When O vacancy in the vicinity of the a-InGaZnO4/a-SiO2 interface (model no. 2) (in the amorphous InGaZnO4, 6.6 Å away from interface 1) is calculated with TASK (remark: one site in one model; the glass itself may hold the carrier; a nearby site is lower; a lower state of another sort isn't counted; a lower structure may be missing; the same calculation in HSE06 missed its lab check), the E_t − E_v (+2/0), a-InGaZnO4 is 1.51 eV.
When an O vacancy with 2 N in place of 2 O beside it near the interface of amorphous Al2O3 on amorphous InGaZnO4 (1.5 Å into the amorphous InGaZnO4 from interface 1) is calculated with HSE06 (remark: one site in one model; a metastable level; this method missed its lab check), the E_t − E_v (+1/0), a-InGaZnO4 is 1.50 eV.
When O-vacancy defect near the interface of an amorphous HfO2 film on amorphous InGaZnO4 (d = 4.0 Å from interface 1 into a-InGaZnO4, local coordination 3 × Ga) is calculated with HISS (remark: one site in one model; a metastable level in HSE06; the glass itself may hold the carrier; not converged with the cell's size; the same calculation in HSE06 missed its lab check), the E_t − E_v (+1/0), a-InGaZnO4 is 2.67 eV.